Simulation summary

When trigonal KScTe$_{2}$ (P-3m1) is calculated with PET-OMAD-S (machine-learned potential), the volume per atom is 32 Å3/atom. We ran r2SCAN on trigonal HfTiSn$_{2}$C$_{4}$ (P3m1) (-2% equibiaxial strain in (11-20)) and found that its lattice parameter a is 3.484 Å, its lattice constant c is 11.20 Å, its ρ is 7.092 g/cm³, its avg. NN distance r$_{NN}$ is 2.099 Å, its shortest bond length from Hf to its first coordination sphere is 2.135 Å and its largest Hf–ligand distance in the first coordination shell is 2.151 Å.